First-principles data

With r2SCAN, we obtain for intermetallic BaLa4Ag5 [P4/mmm, tetragonal] a real part ε1 of the complex permittivity for 633 nm light of -1.3 and an imaginary permittivity ε″ at 633 nm of 11.
With r2SCAN, we obtain for SrRh [Cmcm] a real part ε1 of the complex permittivity for 633 nm light of 3.9 and an imaginary permittivity ε″ at 633 nm of 21.
Calculations on the barium titanium iridium oxide Ba2TiIrO6 [Fm-3m, cubic] with r2SCAN yield a real part ε1 of the complex permittivity for 633 nm light of 8.4 and an imaginary permittivity ε″ at 633 nm of 0.19.
Calculations on intermetallic Y2CoAl3 [R-3m, rhombohedral] with r2SCAN yield a real part ε1 of the complex permittivity for 633 nm light of -2.8 and an imaginary permittivity ε″ at 633 nm of 19.
With r2SCAN, we obtain for intermetallic TaPt12Al3 [P4/mmm, tetragonal] a real part ε1 of the complex permittivity for 633 nm light of 13 and an imaginary permittivity ε″ at 633 nm of 38.
Calculations on intermetallic La8RuCu2 [C2/m, monoclinic] with r2SCAN yield a real part ε1 of the complex permittivity for 633 nm light of -8.7 and an imaginary permittivity ε″ at 633 nm of 23.
With r2SCAN, we obtain for intermetallic TiV2Mo5 [I4/mmm, tetragonal] a real part ε1 of the complex permittivity for 633 nm light of -3.4 and an imaginary permittivity ε″ at 633 nm of 29.
With r2SCAN, we obtain for Au2Ga [Cmc21] a real part ε1 of the complex permittivity for 633 nm light of -23 and an imaginary permittivity ε″ at 633 nm of 32.
Calculations on La2RuAu [P4/mmm] with r2SCAN yield a real part ε1 of the complex permittivity for 633 nm light of 3.6 and an imaginary permittivity ε″ at 633 nm of 23.
Calculations on intermetallic Sc2Au2Zn15 [R-3m, rhombohedral] with r2SCAN yield a real part ε1 of the complex permittivity for 633 nm light of -1.1 and an imaginary permittivity ε″ at 633 nm of 20.
Calculations on intermetallic Ir2PdAl8 [Immm, orthorhombic] with r2SCAN yield a real part ε1 of the complex permittivity for 633 nm light of 2.4 and an imaginary permittivity ε″ at 633 nm of 24.
Calculations on the terbium tungsten boride Tb3WB7 [Cmcm, orthorhombic] with r2SCAN yield a real part ε1 of the complex permittivity for 633 nm light of 7.7 and an imaginary permittivity ε″ at 633 nm of 14.
Calculations on the hafnium selenide HfSe5 [Cmcm, orthorhombic] with r2SCAN+rVV10 yield a real part ε1 of the complex permittivity for 633 nm light of 3.0 and an imaginary permittivity ε″ at 633 nm of 19.
Calculations on the scandium aluminum germanide Sc3AlGe2 [Immm, orthorhombic] with r2SCAN yield a real part ε1 of the complex permittivity for 633 nm light of 3.2 and an imaginary permittivity ε″ at 633 nm of 16.
With r2SCAN, we obtain for intermetallic ScZnGa2 [P4/mmm, tetragonal] a real part ε1 of the complex permittivity for 633 nm light of 2.3 and an imaginary permittivity ε″ at 633 nm of 40.
With r2SCAN+rVV10, we obtain for the palladium tin telluride Pd4SnTe5 [C2/m, monoclinic] a real part ε1 of the complex permittivity for 633 nm light of -5.0 and an imaginary permittivity ε″ at 633 nm of 21.